First-principles data

formula & case & theory & remark & stable charge across the gap of amorphous In3GaZn2O8 [e] \\
\hline
oxygen vacancy with incorporated fluorine near the interface between amorphous Al$_{2}$O$_{3}$ and the amorphous In$_{3}$GaZn$_{2}$O$_{8}$ beneath it & 0.4 angstroms inside the In$_{3}$GaZn$_{2}$O$_{8}$ (amorphous) from interface 1 & r2SCAN & one site in one model; shallow levels aren't counted & 1 \\
substitutional Sn on an In site near the amorphous HfO$_{2}$/amorphous In$_{3}$GaZn$_{2}$O$_{8}$ interface & 3.1 angstroms inside the In$_{3}$GaZn$_{2}$O$_{8}$ (amorphous) from interface 1 & TASK & one site in one model; shallow levels aren't counted & 1 \\